Within r2SCAN+rVV10, triclinic GaTeSe2 (P1) is found to have a Ga 4s electron count per atom (filled states) of 1.1, a Ga 4s-band center vs. VBM (occupied states) of -7.23 eV, a Ga 4p electron count per atom (filled states) of 1.8, a Te 5s electron count per atom (filled states) of 1.9, a Te 5s-band center vs. VBM (occupied states) of -10.60 eV and a Te 5p electron count per atom (filled states) of 3.9.